formula & space group & case & functional & remark & result & experiment \\
\hline
CuAuCrO5 & P-1, No. 2 & - & r2SCAN+U & - & volume 13.3 Å³ per atom & - \\
Sr2InAlO5 & I4/mmm, No. 139 & - & r2SCAN meta-GGA & - & formation energy -2.73 eV per atom & - \\
Pt3RhO5 & P-3m1, No. 164 & - & r2SCAN meta-GGA & the magnetic order is undecided & magnetic moment 0.05 μB per atom & - \\
Sr2V5O9 & P4/mmm, No. 123 & - & r2SCAN meta-GGA & the magnetic order is undecided & magnetic moment 0.01 μB per atom & - \\
Nb3Ru5B2 & P4/mbm, No. 127 & - & r2SCAN meta-GGA & - & shear modulus 158 GPa; Young's modulus 402 GPa & - \\
BaZnSbTe4 & C2/m & - & r2SCAN meta-GGA & - & density 5.20 g/cm³; energy above competing phases 54 meV/atom; cohesive energy 2.94 eV/atom & - \\
La8Fe4Ti4SiAs3N12(112) & P4mm, No. 99 & - & r2SCAN meta-GGA & - & surface energy 1.18 J/m² & - \\
LiCaNdF6 & P3 & - & r2SCAN meta-GGA & 4f levels left out & theoretical least direct gap 8.88 eV & - \\
Ga3Se4 & P2/c, No. 13 & - & r2SCAN+rVV10 & - & theoretical least direct gap 1.10 eV & - \\
CsAu(100) & Fm-3m, No. 225 & - & r2SCAN meta-GGA & - & surface energy 0.10 J/m² & - \\
GeSbSe4 & C2/c, No. 15 & - & r2SCAN+rVV10 & - & magnetic moment 0.00 μB per atom & - \\
Ti2ReIr & Fm-3m, No. 225 & double counting: fixed, bands: r2scan, kelvin: 600 & r2SCAN+DMFT at 600 K with a fixed double counting & - & magnetic ions' share of the states at the poorer edge of the gap by DMFT, taken as 0 if there is no gap or a wide band sets it 0.00 % & - \\
CaTcO3 & R-3c & - & r2SCAN meta-GGA & - & magnetic moment 0.00 μB per atom & - \\
fluorite-type CoSi2(331) & Fm-3m, No. 225 & NSP calculation & r2SCAN meta-GGA & - & surface energy 1.88 J/m² & - \\
GeSbAsSe5 & P2_12_12_1, No. 19 & - & r2SCAN+rVV10 & - & density 5.18 g/cm³; energy above competing phases 8 meV/atom; cohesive energy 3.17 eV/atom & - \\
BaCa2MnPHF4(11-20) & R3m, No. 160 & - & r2SCAN meta-GGA & - & ionization energy 3.20 eV & - \\
NaLi2TlCd4Co2S8 & P-3m1 & - & r2SCAN meta-GGA & - & largest atomic moment 2.39 μB; magnetisation 0.00 T; lead of parallel spins over the best other order -54 meV per magnetic atom & - \\
BaNb2Co2As4 & Amm2 & - & r2SCAN meta-GGA & the magnetic order is undecided & magnetic moment 0.00 μB per atom & - \\
InZrTaN4 & P4_122, No. 91 & - & r2SCAN meta-GGA & - & formation energy -1.00 eV per atom & - \\
Ag4Cr5V3Se16 & P2/m, No. 10 & - & r2SCAN+rVV10 & - & density 5.82 g/cm³; energy above competing phases 22 meV/atom; cohesive energy 3.86 eV/atom; states at Fermi level 0.41 per eV per atom & - \\
Ca2MoCu & Pmma, No. 51 & - & r2SCAN meta-GGA & - & formation energy 0.33 eV per atom & - \\
GaRuO3 & P2/c, No. 13 & - & r2SCAN meta-GGA & - & formation energy -1.47 eV per atom & - \\
FeCuC & Pm, No. 6 & - & r2SCAN meta-GGA & - & largest atomic moment 2.89 μB; size of the spin polarisation at Fermi level 43 % & - \\
Na2HgO2 & I4/mmm, No. 139 & - & HSE06 hybrid DFT & - & theoretical least direct gap 3.04 eV & - \\
AgNi3Fe2O4(BO3)2 & P2_1/c, No. 14 & - & r2SCAN+U & - & formation energy -1.64 eV per atom & - \\
ZnAl2Se4 & C2/m, No. 12 & - & r2SCAN meta-GGA & - & bulk modulus 63 GPa & ZnAl2Se4 (defect chalcopyrite, I-4): bulk modulus 43.7 GPa (second-order Birch-Murnaghan fit, high-pressure X-ray diffraction) \\
NiPd3Cu2 & P-3m1, No. 164 & - & r2SCAN meta-GGA & - & density 10.56 g/cm³; energy above competing phases 23 meV/atom; cohesive energy 4.19 eV/atom; states at Fermi level 0.54 per eV per atom & - \\
Ga2V3S6 & R32, No. 155 & double counting: fixed, bands: pbesol, kelvin: 600 & PBEsol+DMFT at 600 K with a fixed double counting & - & magnetic ions' share of the states at the poorer edge of the gap by DMFT, taken as 0 if there is no gap or a wide band sets it 0.00 % & - \\
BeMnAl2O6 & Pnma, No. 62 & - & a learned potential, quasi-harmonic to first order, on a structure that the potential relaxed and DFT didn't & - & mean linear thermal expansion at 300 K by a learned potential 5.3 10⁻⁶/K; mean linear thermal expansion from 300 to 1000 K by a learned potential 7.5 10⁻⁶/K; mean Grüneisen parameter at 300 K by a learned potential 1.21; thermal pressure coefficient at 300 K by a learned potential 3.69 MPa/K; thermal expansion along a at 300 K by a learned potential 5.3 10⁻⁶/K; thermal expansion along b at 300 K by a learned potential 4.8 10⁻⁶/K & - \\
AlOsO4 & P-42_1m, No. 113 & - & r2SCAN meta-GGA & - & magnetic moment 0.00 μB per atom & - \\
Li2Ti2Te3 & P6_3/mmc, No. 194 & - & r2SCAN meta-GGA & the magnetic order is undecided & magnetic moment 0.00 μB per atom & - \\
MgIn2Se4 & I-4, No. 82 & light: 520, lifetime: 1, gap: HSE06, bands: semilocal & AMSET (on r2SCAN's bands) & - & mobility of electrons in the cell 168.2 cm²/(V s); mobility of holes in the cell 15.9 cm²/(V s) & - \\